DFT results

At the r2SCAN+U level, GaO8V3Zn2 (#148) shows a shear modulus of elasticity of 77.8 GPa, a Young's modulus E of 206 GPa, a Poisson ratio of 0.32, a density of 5.39 g/cm3, a hydrostatic bulk modulus of 190 GPa and an elastic anisotropy index Aᵁ of 0.29.
At the r²SCAN level, AlLaPd4Sc2 (#166) shows a shear modulus of elasticity of 29.8 GPa, a Young's modulus E of 80.1 GPa, a Poisson ratio of 0.34, a density of 7.29 g/cm3, a hydrostatic bulk modulus of 79.4 GPa and an elastic anisotropy index Aᵁ of 0.63.
According to r2SCAN+rVV10, AgBa2Cu (#160) has a shear modulus of elasticity of 7.6 GPa, a Young's modulus E of 20.0 GPa, a Poisson ratio of 0.32, a density of 4.89 g/cm3, a hydrostatic bulk modulus of 17.4 GPa and an elastic anisotropy index Aᵁ of 2.0.
At the r2SCAN+rVV10 level, C6H16N2O7P2Zn (P-1) shows a shear modulus of elasticity of 15.1 GPa, a Young's modulus E of 38.7 GPa, a Poisson ratio of 0.28, a density of 2.10 g/cm3, a hydrostatic bulk modulus of 25.5 GPa and an elastic anisotropy index Aᵁ of 4.2.
According to r2SCAN+U, In2MgO6V (#1) has a shear modulus of elasticity of 75.4 GPa, a Young's modulus E of 195 GPa, a Poisson ratio of 0.29, a density of 5.92 g/cm3, a hydrostatic bulk modulus of 154 GPa and an elastic anisotropy index Aᵁ of 0.26.
At the r²SCAN level, cubic lanthanum trihydride shows a shear modulus of elasticity of 33.1 GPa, a Young's modulus E of 87.4 GPa, a Poisson ratio of 0.32, a density of 5.45 g/cm3, a hydrostatic bulk modulus of 81.2 GPa and an elastic anisotropy index Aᵁ of 16. When it is measured, the density is 5.36 g/cm³ (cubic, 298 K) and the bulk modulus is 90 GPa.
At the r²SCAN level, Bi2Ti4W (#140) shows a shear modulus of elasticity of 46.8 GPa, a Young's modulus E of 117 GPa, a Poisson ratio of 0.25, a density of 8.93 g/cm3, a hydrostatic bulk modulus of 76.9 GPa and an elastic anisotropy index Aᵁ of 0.15.
According to r²SCAN, Ba2InRh4Sn3 (#115) has a shear modulus of elasticity of 26.6 GPa, a Young's modulus E of 72.7 GPa, a Poisson ratio of 0.36, a density of 8.25 g/cm3, a hydrostatic bulk modulus of 89.7 GPa and an elastic anisotropy index Aᵁ of 0.46.
At the r2SCAN+rVV10 level, CaLaS4Sr2 (#10) shows a shear modulus of elasticity of 40.2 GPa, a Young's modulus E of 99.7 GPa, a Poisson ratio of 0.24, a density of 3.93 g/cm3, a hydrostatic bulk modulus of 64.1 GPa and an elastic anisotropy index Aᵁ of 0.89.
At the r2SCAN+rVV10 level, C18H12ClCu2N4O2 (Ama2) shows a shear modulus of elasticity of 7.5 GPa, a Young's modulus E of 20.1 GPa, a Poisson ratio of 0.34, a density of 2.03 g/cm3, a hydrostatic bulk modulus of 14.7 GPa and an elastic anisotropy index Aᵁ of 13.
At the r²SCAN level, Al3NiSi2Y3 (#189) shows a shear modulus of elasticity of 70.1 GPa, a Young's modulus E of 170 GPa, a Poisson ratio of 0.21, a density of 4.54 g/cm3, a hydrostatic bulk modulus of 97.6 GPa and an elastic anisotropy index Aᵁ of 0.52.
According to r²SCAN, AgIn8La2 (#123) has a shear modulus of elasticity of 27.3 GPa, a Young's modulus E of 70.3 GPa, a Poisson ratio of 0.29, a density of 7.49 g/cm3, a hydrostatic bulk modulus of 55.6 GPa and an elastic anisotropy index Aᵁ of 0.07.